Calculated properties

* CaLaAuSn (F-43m), Pb substituting for Sn, 1 in 8: DFT (r2SCAN) substitution energy E_sub 0.1 eV
* Al2Cu9Sr3 (C2/m, #12), point defect Ni_Cu (4-fold site), on 1 of 18 sublattice sites: PET-OMat-S (machine-learned potential) substitution energy E_sub 0.0 eV